Simulation summary

Within rMS-RPBEl, Nb3AsN [Pm-3m] is found to have a calculated E_g of 0.00 eV.